Calculated properties

Compound; Space group; Case; Theory; Remark; Result
MoAl3; C2/m; electrons; r²SCAN + spin-orbit coupling; The undoped crystal's own electrons and holes change the coefficient by 10 μV/K or more up to 10¹⁹ per cm³ at 300 K, up to 10²⁰ at 600 K and up to 10²⁰ at 900 K, and the second set's often at heavier doping and lower temperature too. Those values hang on the overlap, and on giving electrons and holes the same relaxation time. HSE06 gives these bands a gap of 0.09 eV; "thermopower at 900 K for a doping level of 1e+18 cm⁻³ -81 μV/K; thermopower at 900 K for a doping level of 1e+19 cm⁻³ -84 μV/K; thermopower at 900 K for a doping level of 1e+20 cm⁻³ -104 μV/K; thermopower at 900 K for a doping level of 1e+21 cm⁻³ -106 μV/K"
monoclinic Cu2SiS3; Cc; holes; HSE06 + spin-orbit coupling; -; "thermopower at 900 K for a doping level of 1e+18 cm⁻³ 688 μV/K; thermopower at 900 K for a doping level of 1e+19 cm⁻³ 490 μV/K; thermopower at 900 K for a doping level of 1e+20 cm⁻³ 300 μV/K; thermopower at 900 K for a doping level of 1e+21 cm⁻³ 153 μV/K"
La2Ti2O7; P21; electrons; r²SCAN + spin-orbit coupling; -; "thermopower at 900 K for a doping level of 1e+18 cm⁻³ -729 μV/K; thermopower at 900 K for a doping level of 1e+19 cm⁻³ -531 μV/K; thermopower at 900 K for a doping level of 1e+20 cm⁻³ -334 μV/K; thermopower at 900 K for a doping level of 1e+21 cm⁻³ -145 μV/K"
RhPO4; Imma; electrons; HSE06 + spin-orbit coupling; -; "thermopower at 900 K for a doping level of 1e+18 cm⁻³ -752 μV/K; thermopower at 900 K for a doping level of 1e+19 cm⁻³ -554 μV/K; thermopower at 900 K for a doping level of 1e+20 cm⁻³ -355 μV/K; thermopower at 900 K for a doping level of 1e+21 cm⁻³ -155 μV/K"
Y3MgAlS7; P6_3; holes; r²SCAN + spin-orbit coupling; -; "thermopower at 900 K for a doping level of 1e+18 cm⁻³ 686 μV/K; thermopower at 900 K for a doping level of 1e+19 cm⁻³ 488 μV/K; thermopower at 900 K for a doping level of 1e+20 cm⁻³ 294 μV/K; thermopower at 900 K for a doping level of 1e+21 cm⁻³ 117 μV/K"
Ba2PdH4; Pnma; electrons; r²SCAN + spin-orbit coupling; -; "thermopower at 900 K for a doping level of 1e+18 cm⁻³ -769 μV/K; thermopower at 900 K for a doping level of 1e+19 cm⁻³ -571 μV/K; thermopower at 900 K for a doping level of 1e+20 cm⁻³ -373 μV/K; thermopower at 900 K for a doping level of 1e+21 cm⁻³ -181 μV/K"
KSc2F7; Cmmm; electrons; HSE06 + spin-orbit coupling; -; "thermopower at 900 K for a doping level of 1e+18 cm⁻³ -785 μV/K; thermopower at 900 K for a doping level of 1e+19 cm⁻³ -587 μV/K; thermopower at 900 K for a doping level of 1e+20 cm⁻³ -390 μV/K; thermopower at 900 K for a doping level of 1e+21 cm⁻³ -203 μV/K"
Y2AlF9; P-3m1; holes; r²SCAN + spin-orbit coupling; The holes are so heavy that they may hop rather than move in bands, which the calculation assumes; "thermopower at 900 K for a doping level of 1e+18 cm⁻³ 893 μV/K; thermopower at 900 K for a doping level of 1e+19 cm⁻³ 695 μV/K; thermopower at 900 K for a doping level of 1e+20 cm⁻³ 496 μV/K; thermopower at 900 K for a doping level of 1e+21 cm⁻³ 298 μV/K"
NaAsS2; P2_1/c; electrons; HSE06 + spin-orbit coupling; -; "thermopower at 900 K for a doping level of 1e+18 cm⁻³ -621 μV/K; thermopower at 900 K for a doping level of 1e+19 cm⁻³ -424 μV/K; thermopower at 900 K for a doping level of 1e+20 cm⁻³ -233 μV/K; thermopower at 900 K for a doping level of 1e+21 cm⁻³ -85 μV/K"
NiRhAs; P4/nmm; holes; HSE06 + spin-orbit coupling; -; "thermopower at 900 K for a doping level of 1e+18 cm⁻³ -15 μV/K; thermopower at 900 K for a doping level of 1e+19 cm⁻³ -15 μV/K; thermopower at 900 K for a doping level of 1e+20 cm⁻³ -15 μV/K; thermopower at 900 K for a doping level of 1e+21 cm⁻³ -15 μV/K"
cristobalite-like GeSe2; I-42d; electrons; r²SCAN + spin-orbit coupling; -; "thermopower at 900 K for a doping level of 1e+18 cm⁻³ -663 μV/K; thermopower at 900 K for a doping level of 1e+19 cm⁻³ -465 μV/K; thermopower at 900 K for a doping level of 1e+20 cm⁻³ -273 μV/K; thermopower at 900 K for a doping level of 1e+21 cm⁻³ -128 μV/K"
InB3O6; C2; holes; r²SCAN + spin-orbit coupling; -; "thermopower at 900 K for a doping level of 1e+18 cm⁻³ 792 μV/K; thermopower at 900 K for a doping level of 1e+19 cm⁻³ 594 μV/K; thermopower at 900 K for a doping level of 1e+20 cm⁻³ 397 μV/K; thermopower at 900 K for a doping level of 1e+21 cm⁻³ 207 μV/K"
defect chalcopyrite HgGa2Te4; I-4; electrons; HSE06 + spin-orbit coupling; -; "thermopower at 900 K for a doping level of 1e+18 cm⁻³ -560 μV/K; thermopower at 900 K for a doping level of 1e+19 cm⁻³ -364 μV/K; thermopower at 900 K for a doping level of 1e+20 cm⁻³ -187 μV/K; thermopower at 900 K for a doping level of 1e+21 cm⁻³ -72 μV/K"
cubic CsK2Sb; -; electrons; HSE06 + spin-orbit coupling; -; "thermopower at 900 K for a doping level of 1e+18 cm⁻³ -515 μV/K; thermopower at 900 K for a doping level of 1e+19 cm⁻³ -329 μV/K; thermopower at 900 K for a doping level of 1e+20 cm⁻³ -190 μV/K"
AgAuTe4; P2/c; holes; r²SCAN + spin-orbit coupling; The undoped crystal's own electrons and holes change the coefficient by 10 μV/K or more up to 10²⁰ per cm³ at 300 K, up to 10²⁰ at 600 K and up to 10²⁰ at 900 K, and the second set's often at heavier doping and lower temperature too. Those values, of which some even have their sign reversed, hang on the overlap, and on giving electrons and holes the same relaxation time. r2SCAN can close a real gap. HSE06 gives these bands a gap of 0.05 eV; "thermopower at 900 K for a doping level of 1e+18 cm⁻³ -8 μV/K; thermopower at 900 K for a doping level of 1e+19 cm⁻³ -3 μV/K; thermopower at 900 K for a doping level of 1e+20 cm⁻³ 47 μV/K; thermopower at 900 K for a doping level of 1e+21 cm⁻³ 104 μV/K"
LiCa3SbO6; R-3c; electrons; HSE06 + spin-orbit coupling; -; "thermopower at 900 K for a doping level of 1e+18 cm⁻³ -530 μV/K; thermopower at 900 K for a doping level of 1e+19 cm⁻³ -334 μV/K; thermopower at 900 K for a doping level of 1e+20 cm⁻³ -153 μV/K"
SrHI; P4/nmm; electrons; HSE06 + spin-orbit coupling; -; "thermopower at 900 K for a doping level of 1e+18 cm⁻³ -625 μV/K; thermopower at 900 K for a doping level of 1e+19 cm⁻³ -428 μV/K; thermopower at 900 K for a doping level of 1e+20 cm⁻³ -241 μV/K; thermopower at 900 K for a doping level of 1e+21 cm⁻³ -102 μV/K"
Hf2Pd2InBi; I-42d; electrons; HSE06 + spin-orbit coupling; -; "thermopower at 900 K for a doping level of 1e+18 cm⁻³ -76 μV/K; thermopower at 900 K for a doping level of 1e+19 cm⁻³ -201 μV/K; thermopower at 900 K for a doping level of 1e+20 cm⁻³ -264 μV/K; thermopower at 900 K for a doping level of 1e+21 cm⁻³ -108 μV/K"
Cs2TeO3; P321; electrons; r²SCAN + spin-orbit coupling; -; "thermopower at 900 K for a doping level of 1e+18 cm⁻³ -756 μV/K; thermopower at 900 K for a doping level of 1e+19 cm⁻³ -557 μV/K; thermopower at 900 K for a doping level of 1e+20 cm⁻³ -359 μV/K; thermopower at 900 K for a doping level of 1e+21 cm⁻³ -166 μV/K"
P; P-3m1; holes; HSE06 + spin-orbit coupling; -; "thermopower at 900 K for a doping level of 1e+18 cm⁻³ 14 μV/K; thermopower at 900 K for a doping level of 1e+19 cm⁻³ 426 μV/K; thermopower at 900 K for a doping level of 1e+20 cm⁻³ 264 μV/K; thermopower at 900 K for a doping level of 1e+21 cm⁻³ 84 μV/K"
In6WO12; R-3; electrons; HSE06 + spin-orbit coupling; -; "thermopower at 900 K for a doping level of 1e+18 cm⁻³ -474 μV/K; thermopower at 900 K for a doping level of 1e+19 cm⁻³ -279 μV/K; thermopower at 900 K for a doping level of 1e+20 cm⁻³ -109 μV/K"
Bi2Sn3Te2S4; R-3m; holes; HSE06 + spin-orbit coupling; -; "thermopower at 900 K for a doping level of 1e+18 cm⁻³ 15 μV/K; thermopower at 900 K for a doping level of 1e+19 cm⁻³ 64 μV/K; thermopower at 900 K for a doping level of 1e+20 cm⁻³ 213 μV/K; thermopower at 900 K for a doping level of 1e+21 cm⁻³ 78 μV/K"
1T-TiS2; -; holes; r²SCAN + spin-orbit coupling; The undoped crystal's own electrons and holes change the coefficient by 10 μV/K or more up to 10¹⁹ per cm³ at 300 K, up to 10²⁰ at 600 K and up to 10²⁰ at 900 K, and the second set's often at heavier doping and lower temperature too. Those values hang on the gap, and on giving electrons and holes the same relaxation time. r2SCAN usually makes a gap too narrow. HSE06 gives these bands a gap of 0.57 eV; "thermopower at 900 K for a doping level of 1e+18 cm⁻³ 56 μV/K; thermopower at 900 K for a doping level of 1e+19 cm⁻³ 65 μV/K; thermopower at 900 K for a doping level of 1e+20 cm⁻³ 128 μV/K; thermopower at 900 K for a doping level of 1e+21 cm⁻³ 110 μV/K"
Sr4CaTe5; I4/mmm; holes; r²SCAN + spin-orbit coupling; -; "thermopower at 900 K for a doping level of 1e+18 cm⁻³ 606 μV/K; thermopower at 900 K for a doping level of 1e+19 cm⁻³ 408 μV/K; thermopower at 900 K for a doping level of 1e+20 cm⁻³ 218 μV/K; thermopower at 900 K for a doping level of 1e+21 cm⁻³ 81 μV/K"